First-principles data

According to DSH, C₇H₆Bi₂ (space group P2₁, #4) has a calculated direct gap Eg,dir of 2.467 eV.